[r2SCAN with spin-orbit coupling, self-consistent] Al1 Mn1 Ru2 [Fm-3m]: self-consistent r2SCAN magnetocrystalline anisotropy constant K = -0.50 MJ/m³, MCA energy per magnetic atom calculated self-consistently with r²SCAN = -0.163 meV